Computed values

Within r²SCAN+rVV10, an F atom (bonded to Hf of the surface) of reacted XeF2 (split into Xe (with no bond to the surface) and 2 × F (on Hf)) on amorphous HfO2 with 6.7 F per nm² (coverage 0.84 per nm²) (remark: one small patch, and a learned potential made the glass; the surface is metastable, as it has a lower form; other products may be lower) is found to have a d(F–Hf_surf) of 1.93 angstrom and a vertical position with respect to the top non-H surface atom prior to adsorption of -1.5 angstrom.